Computed values

ωB97M-V//ωB97X-D3(BJ) gives the gas-phase dissociation GeF4(NCMe)⁺ (in loosely held pieces) → GeF4 + MeCN⁺ (NCMe: acetonitrile) (remark: not checked against measurements) a dissociation energy D_0 of 0.36 eV.

ωB97M-V//ωB97X-D3(BJ) gives the gas-phase dissociation phenol⁺ → OPh + H⁺ (remark: not checked against measurements) a dissociation energy D_0 of 8.80 eV.

ωB97M-V//ωB97X-D3(BJ) gives the reaction OAc⁺(g, rearranged) → CH3CO⁺(g) + O(g) (parent molecule: the neutral radical of the acetato ligand) (remark: not checked against measurements) a dissociation energy D_0 of 3.67 eV.

ωB97M-V//ωB97X-D3(BJ) predicts that loss of Cl⁻ from gaseous SiOCl(OH)⁻ to give SiO(OH) (remark: not checked against measurements) has a dissociation energy D_0 of 2.09 eV.

ωB97M-V//ωB97X-D3(BJ) gives TaHCl2⁺ → H⁺ + TaCl2 in the gas phase (remark: not checked against measurements; a ground state's spin is unsure) a dissociation energy D_0 of 8.77 eV.

ωB97M-V//ωB97X-D3(BJ) gives the gas-phase dissociation C6H5Br⁺ → C6H4Br⁺ (SMILES Brc1[c]cccc1) + H (parent molecule: bromobenzene) (remark: not checked against measurements) a dissociation energy D_0 of 4.47 eV.

ωB97M-V//ωB97X-D3(BJ) gives the gas-phase dissociation MoCl(OMe)⁺ → Mo(OMe) + Cl⁺ (remark: not checked against measurements) a dissociation energy D_0 of 9.88 eV.

ωB97M-V//ωB97X-D3(BJ) gives the gas-phase dissociation Me2S2⁺ → CH3SS + CH3⁺ (parent molecule: dimethyl disulfide) (remark: not checked against measurements) a dissociation energy D_0 of 4.25 eV.